Calculated properties

Rh3Ag2Sb (P-3m1) (+1.2% biaxial strain in the (0001) plane) was studied in optB86b-vdW, where its electronic density of states near the Fermi level (within about 0.2 eV) equals 0.926 states/eV per atom.

Within AM05, Hf4BN3 (Pm-3m) is found to have an electronic density of states near the Fermi level (within about 0.2 eV) of 0.277 states/eV per atom.

Within DFT-LDA, VPtS3Se (P3m1) is found to have an electronic density of states near the Fermi level (within about 0.2 eV) of 0.412 states/eV per atom, a degree of spin polarisation around EF of 11.04 % and a largest atomic spin magnetic moment of 0.839 μB.

Within HSE06 hybrid DFT, SrPt₂Zn₃ (P6/mmm, #191) (under +3.38% shear between [11-20] and [1-100]) is found to have an electronic density of states near the Fermi level (within about 0.2 eV) of 0.321 states/eV per atom, an E_strained − E_unstrained of 2.555 meV per atom and a stress in shear of 1.264 GPa.

Within HISS, Au₂In (Fd-3m, #227) (remark: doubtful) is found to have an electronic density of states near the Fermi level (within about 0.2 eV) of 0.311 states/eV per atom.

Within SG4, L12 lanthanum tristannide (remark: doubtful) is found to have an electronic density of states near the Fermi level (within about 0.2 eV) of 0.574 states/eV per atom.

Within LAK, Ti₂Rh (I4/mmm, #139) ((001) plane strained biaxially by -2.4%) (remark: doubtful: the average over energy may be far from the value at the Fermi level itself, and can even change the other way) is found to have an electronic density of states near the Fermi level (within about 0.2 eV) of 0.430 states/eV per atom.

Within WC, TiRu₂RhAl₂ (Cmmm, #65) is found to have an electronic density of states near the Fermi level (within about 0.2 eV) of 0.412 states/eV per atom.

Within optB88-vdW, η-AuSn4 (Ccce) is found to have an electronic density of states near the Fermi level (within about 0.2 eV) of 0.494 states/eV per atom.

Within HSEsol, Mo₂Ru (I4/mmm, #139) is found to have an electronic density of states near the Fermi level (within about 0.2 eV) of 0.831 states/eV per atom and a Fermi-surface average of vF of 5.637 10⁵ m/s.

ZrTaMoSi₆ (P2, #3) was studied in SCAN+rVV10, where its electronic density of states near the Fermi level (within about 0.2 eV) equals 0.279 states/eV per atom.

Within WC, CaAgZnAl2 (Imm2) is found to have an electronic density of states near the Fermi level (within about 0.2 eV) of 0.457 states/eV per atom.

Within optB86b-vdW, Cu₂SnTe₃ (Imm2, #44) (under 1.5 GPa) is found to have an electronic density of states near the Fermi level (within about 0.2 eV) of 0.126 states/eV per atom.

ScIr₂In (Fm-3m, #225) was studied in HSE06 hybrid DFT, where its electronic density of states near the Fermi level (within about 0.2 eV) equals 0.086 states/eV per atom.

TiCoCuIn (F-43m, #216) was studied in LAK, where its electronic density of states near the Fermi level (within about 0.2 eV) equals 0.984 states/eV per atom and its Fermi-surface average of vF equals 2.368 10⁵ m/s.

Within optB86b-vdW, Mg5TiAl2 (C222) is found to have an electronic density of states near the Fermi level (within about 0.2 eV) of 0.716 states/eV per atom, a degree of spin polarisation around EF of 13.02 % and a largest atomic spin magnetic moment of 0.687 μB.

Within AM05, ZrGe (zirconium monogermanide) (Fm-3m, #225) is found to have an electronic density of states near the Fermi level (within about 0.2 eV) of 0.248 states/eV per atom and a Fermi-surface average of vF of 4.720 10⁵ m/s.

Within HSE12s, HfZrSn2As2 (P4mm) is found to have an electronic density of states near the Fermi level (within about 0.2 eV) of 0.391 states/eV per atom.

Within BLYP, RhCu (I4₁/amd, #141) is found to have an electronic density of states near the Fermi level (within about 0.2 eV) of 1.485 states/eV per atom and a Fermi-surface average of vF of 1.951 10⁵ m/s.

CoPtSi4 (P4/mmm) (at 12 GPa) was studied in r2SCAN meta-GGA, where its electronic density of states near the Fermi level (within about 0.2 eV) equals 0.208 states/eV per atom, its unscreened plasma energy averaged over polarisation directions equals 5.365 eV, its in-plane Drude plasma frequency equals 5.472 eV, its ωp ∥ c equals 5.144 eV, its bulk resistivity × MFP, directional mean equals 15.11 10⁻¹⁶ Ω m² and its ρ0λ within the basal plane equals 15.03 10⁻¹⁶ Ω m².

Within DFT (PBEsol), Zr₄NiCu (P4/mmm, #123) is found to have an electronic density of states near the Fermi level (within about 0.2 eV) of 0.634 states/eV per atom, a Voigt–Reuss–Hill shear modulus of 49.10 GPa, a Young's modulus E in the Hill approximation of 130.2 GPa, a C11 of 203.1 GPa, a C12 of 73.34 GPa and a C13 of 100.8 GPa.

CdVPd₂ (P4/mmm, #123) (constrained to the MgVPd₂ lattice) was studied in HSE06 hybrid DFT, where its electronic density of states near the Fermi level (within about 0.2 eV) equals 0.513 states/eV per atom and its Fermi-surface average of vF equals 5.228 10⁵ m/s.

Ba₂Ir (P6₃mc, #186) was studied in BEEF-vdW, where its electronic density of states near the Fermi level (within about 0.2 eV) equals 0.712 states/eV per atom.

In₈SnPb (C2/m, #12) (-2.4% biaxial strain in (010), no Poisson relaxation) was studied in HSE12s, where its electronic density of states near the Fermi level (within about 0.2 eV) equals 0.395 states/eV per atom, its E_strained − E_unstrained equals 9.395 meV per atom and its avg. in-plane stress (+ = tension) equals -2.426 GPa.